{"formula": "Si", "sg": "Fd-3m", "case": "ordered alloy formed by replacing 1 out of every 16 Si atoms with Ga, electrically neutral F-43m cell of Si15Ga, tensile test along [111], fully relaxed apart from the imposed strain", "xc": "r2SCAN", "strain energy at 15% tensile strain [meV/atom]": 196.6, "strain energy at 17.5% tensile strain [meV/atom]": 258.1, "strain energy at 20% tensile strain [meV/atom]": 321.3, "strain energy at 22.5% tensile strain [meV/atom]": 383.6}
{"formula": "AlN", "sg": "P63mc", "case": "ordered alloy formed by replacing 1 out of every 8 Al atoms with C, hexagonal wurtzite, P3m1-symmetric Al7CN8 cell with no net charge, stretched along [0001], free of lateral and shear stress", "xc": "r2SCAN", "remark": "run without spin, though a magnetic state lies lower at the highest stress", "strain energy at 1% tensile strain [meV/atom]": 0.9, "strain energy at 2.5% tensile strain [meV/atom]": 5.9, "strain energy at 5% tensile strain [meV/atom]": 23.9, "strain energy at 6.2% tensile strain [meV/atom]": 37.3, "strain energy at 7.5% tensile strain [meV/atom]": 53.4, "strain energy at 8.1% tensile strain [meV/atom]": 62.2}
{"formula": "Mo", "sg": "Im-3m", "case": "uniaxial deformation normal to the (110) planes, Poisson effect suppressed", "xc": "r2SCAN", "strain energy at 1.2% tensile strain [meV/atom]": 2.9, "strain energy at 3% tensile strain [meV/atom]": 17.7, "strain energy at 6% tensile strain [meV/atom]": 67.1, "strain energy at 9% tensile strain [meV/atom]": 142.1, "strain energy at 12% tensile strain [meV/atom]": 237.0, "strain energy at 15% tensile strain [meV/atom]": 345.7}
{"formula": "SiO2", "sg": "P3121", "case": "α-quartz structure, in uniaxial strain normal to (11-20), lateral lattice held", "xc": "r2SCAN", "strain energy at 1.2% tensile strain [meV/atom]": 0.5, "strain energy at 3% tensile strain [meV/atom]": 3.1, "strain energy at 6% tensile strain [meV/atom]": 12.9, "strain energy at 9% tensile strain [meV/atom]": 31.0, "strain energy at 12% tensile strain [meV/atom]": 59.1, "strain energy at 15% tensile strain [meV/atom]": 99.6}
{"formula": "GaN", "sg": "P63mc", "case": "wurtzite structure, in biaxial tension in (0001), equal strains in the plane, free along its normal", "xc": "r2SCAN", "strain energy Es at biaxial strain ε = 0.8% [meV/atom]": 1.9, "strain energy Es at biaxial strain ε = 2% [meV/atom]": 11.9, "strain energy Es at biaxial strain ε = 4% [meV/atom]": 46.1, "strain energy Es at biaxial strain ε = 6% [meV/atom]": 99.0, "strain energy Es at biaxial strain ε = 8% [meV/atom]": 167.5, "strain energy Es at biaxial strain ε = 10% [meV/atom]": 248.4}
{"formula": "Ge", "sg": "Fd-3m", "case": "ordered alloy formed by replacing 1 out of every 2 Ge atoms with Si, electrically neutral F-43m cell of GeSi, tensile test along [111], fully relaxed apart from the imposed strain", "xc": "r2SCAN", "strain energy at 1% tensile strain [meV/atom]": 1.2, "strain energy at 2.5% tensile strain [meV/atom]": 7.1, "strain energy at 5% tensile strain [meV/atom]": 27.8, "strain energy at 7.5% tensile strain [meV/atom]": 60.1, "strain energy at 10% tensile strain [meV/atom]": 102.4, "strain energy at 12.5% tensile strain [meV/atom]": 152.4}
{"formula": "RuAl", "sg": "Pm-3m", "case": "in uniaxial strain normal to (111), lateral lattice held", "xc": "r2SCAN", "remark": "run without spin, though a magnetic state lies lower at the highest stress; past the first instability in r2SCAN", "strain energy at 18% tensile strain [meV/atom]": 319.6, "strain energy at 21% tensile strain [meV/atom]": 401.2, "strain energy at 24% tensile strain [meV/atom]": 483.7, "strain energy at 27% tensile strain [meV/atom]": 566.1, "strain energy at 30% tensile strain [meV/atom]": 648.9, "strain energy at 33% tensile strain [meV/atom]": 731.7}
{"formula": "MoSi2", "sg": "I4/mmm", "case": "C11b structure, uniaxial compression along [110], all other stress components relaxed", "xc": "r2SCAN", "remark": "past the first instability in r2SCAN", "E_strain at 16% compressive strain [meV/atom]": 636.7, "E_strain at 18% compressive strain [meV/atom]": 810.2, "E_strain at 19% compressive strain [meV/atom]": 898.9, "E_strain at 20% compressive strain [meV/atom]": 984.4}
{"formula": "SiC", "sg": "P63mc", "case": "4H structure, compressive strain applied along [10-10], other strain components free to relax", "xc": "r2SCAN", "E_strain at 0.8% compressive strain [meV/atom]": 1.1, "E_strain at 2% compressive strain [meV/atom]": 6.7, "E_strain at 4% compressive strain [meV/atom]": 27.0, "E_strain at 6% compressive strain [meV/atom]": 61.5, "E_strain at 8% compressive strain [meV/atom]": 110.7, "E_strain at 10% compressive strain [meV/atom]": 174.4}